DFT results

1. low-density non-crystalline InGaZnO4 (mass density 4.75 g/cm³), Ga atom (bonded to 4 O at 1.83 to 1.86 Å), defect-free, quenched sample 3: r2SCAN (remark: such values missed their lab check; a learned potential made the glass) quadrupole interaction constant C_Q of the ⁷¹Ga nucleus 15.7 MHz, EFG asymmetry parameter η 0.65
2. amorphous In-Ga-Zn-O (In:Ga:Zn = 2:2:1), Ga atom (bonded to 4 O; 3.46 Å from the defect) at interstitial H (charge +1; as a hydroxyl; nearest metals Zn at 2.4 Å, Zn at 2.4 Å, In at 2.7 Å, In at 3.4 Å and Ga at 3.5 Å): r2SCAN (remark: such values missed their lab check; a learned potential made the glass) quadrupole interaction constant C_Q of the ⁷¹Ga nucleus -21.3 MHz, EFG asymmetry parameter η 0.11
3. amorphous In-Ga-Zn-O (In:Ga:Zn = 2:3:1), Ga atom (bonded to 5 O; to 4 O without the defect; 3.64 Å from the defect) at an O vacancy holding one H (charge +1; as H on metal; the missing O was bonded to 1 In, 2 Ga and 1 Zn; nearest metals Ga at 2.0 Å, Ga at 2.2 Å, Zn at 2.2 Å, In at 2.6 Å and Ga at 2.9 Å): r2SCAN (remark: such values missed their lab check; a learned potential made the glass; includes a lasting rearrangement of the glass) quadrupole interaction constant C_Q of the ⁷¹Ga nucleus 17.7 MHz, EFG asymmetry parameter η 0.13
4. am-Ga2O3, Ga atom (bonded to 5 O at 1.89 to 2.04 Å) (the higher in coupling of 2 such), defect-free, quenched sample 3: LAK on r2SCAN geometries (remark: such values missed their lab check; a learned potential made the glass) quadrupole interaction constant C_Q of the ⁷¹Ga nucleus 22.6 MHz
5. amorphous In-Ga-Zn-O (In:Ga:Zn = 1:3:2), Ga atom (bonded to 4 O at 1.80 to 1.89 Å) (the 2nd highest in coupling of 4 such), defect-free, quenched sample 4: HSE06 on r2SCAN geometries (remark: such values missed their lab check; a learned potential made the glass) quadrupole interaction constant C_Q of the ⁷¹Ga nucleus -14.6 MHz
6. a-In-Ga-O (cation ratio In:Ga = 1:1), Ga atom (bonded to 4 O; 3.48 Å from the defect) at an O vacancy holding one H (charge +1; as H on metal; the missing O was bonded to 2 In and 2 Ga; nearest metals In at 2.2 Å, Ga at 2.4 Å, Ga at 2.4 Å, In at 2.8 Å and Ga at 3.4 Å): HSE06 on r2SCAN geometries (remark: such values missed their lab check; a learned potential made the glass) quadrupole interaction constant C_Q of the ⁷¹Ga nucleus -15.0 MHz
7. amorphous In-Ga-Zn-O (In:Ga:Zn = 1:2:1), Ga atom (bonded to 5 O at 1.83 to 2.14 Å), defect-free, quenched sample 4: HSE06 on r2SCAN geometries (remark: such values missed their lab check; a learned potential made the glass) quadrupole interaction constant C_Q of the ⁷¹Ga nucleus -26.1 MHz
8. amorphous In-Ga-Zn oxide (In:Ga:Zn = 1:4:1), Ga atom (bonded to 4 O at 1.83 to 1.89 Å) (the 3rd highest in coupling of 3 such), defect-free, quenched sample 2: HSE06 on r2SCAN geometries (remark: such values missed their lab check; a learned potential made the glass) quadrupole interaction constant C_Q of the ⁷¹Ga nucleus -5.5 MHz